Calculated properties

non-crystalline InGaZnO₄, Zn atom (bonded to 4 O; to 5 O without the defect; 2.16 Å from the defect) at an O vacancy holding one H (charge +1; as H on metal; the missing O was bonded to 1 Ga and 2 Zn; nearest metals Ga at 1.7 Å, Zn at 2.2 Å, Zn at 2.3 Å, Ga at 3.2 Å and Ga at 3.4 Å)
functional: LAK on r2SCAN geometries
remark: such values missed their lab check; a learned potential made the glass
electric quadrupole interaction constant C_Q(⁶⁷Zn): 14.4 MHz